monoclinic hafnium titanium molybdenum silicide (HfTiMoSi6) in P2, neutral hafnium antisite on the molybdenum site, 36-atom cell
functional: BEEF-vdW
D(E) averaged from about 0.4 eV below to about 0.4 eV above EF: 0.296 states/eV per atom

BaSrPtGe in R3m
functional: SevenNet-l3i5 (machine-learned potential)
V/N: 37.0 Å^3/atom

tetragonal intermetallic V4CrIr5 in P4/mmm
functional: PET-OMat-S (machine-learned potential)
bulk modulus: 248 GPa

KGaPo2 in I4/mcm, (100) surface, 8.7 Å film
functional: HSE12
theoretical smallest direct gap: 2.108 eV

rhombohedral hafnium tantalum vanadium carbide (HfTaVC2) in R3m, (11-20) slab, 6.2 Å film
functional: HSE06
theoretical band gap: 0.00 eV

orthorhombic intermetallic Pd5Cu3 in Cmmm, lithium substitutional on copper (next to 2 Cu and 10 Pd), 1 in 12
functional: PET-MAD-S 1.6 (machine-learned potential)
substitutional energy: -0.85 eV

rhombohedral cesium potassium gold antimonide (CsK2Au3Sb2) in R-3m
functional: SCAN0
theoretical largest gap near EF: 2.324 eV
theoretical E_LUMO − E_HOMO: 2.324 eV

ZrGa2Al in I-4m2, neutral Zr-on-Al antisite, 36-atom cell
functional: r2SCAN
mean radial displacement of the defect's first coordination shell (positive outward): 0.053 Å
maximum atomic displacement in the host lattice: 0.093 Å